DFT results

Q: What does r2SCAN meta-GGA give for V_O + N near the interface of a-Al2O3 on a-SiO2 (0.6 Å into the amorphous Al2O3 from interface 1) (remark: one site in one model; includes a wider rearrangement of the stack; the same calculation in HSE06 missed its lab check)?
A: The (0/-1) charge transition level above the VBM of amorphous Al2O3 is 2.51 eV.